compound & space group & system & method & result \\
\hline
vanadium monohydride (VH) & Fm-3m & on the lattice of CoH & DFT (PBEsol) & mean distance to the nearest neighbour 1.826 Å; mean distance from the V site to its 6 nearest neighbours 1.826 Å \\
Sn4S5Se3 & Pm & Pm order with 46% unlike pairs & r2SCAN+D3(BJ) & volume 24 Å³/atom \\